- lone Ti adatom at a B-type step edge on the Ti(0001) surface: DFT-PBEsol (remark: the same calculation in r2SCAN+rVV10 missed its lab check on barriers; functionals disagree on its spin) terrace hopping barrier, upper terrace 0.067 eV, step-descent barrier by hopping, from the upper step edge 1.341 eV, saddle-point energy for hopping down the step relative to the terrace-diffusion saddle point 1.253 eV, activation energy for step descent via the exchange mechanism, starting at the upper edge 0.341 eV, additional step-edge barrier for exchange descent, taken as descent saddle energy minus terrace saddle energy 0.253 eV